Crystal & Space group & Functional & Remark & ⟨dNN⟩ (Te site, 4-fold coordination) [Å] \\
\hline
O4TeZn & Pnma & PBE & doubtful & 1.859 \\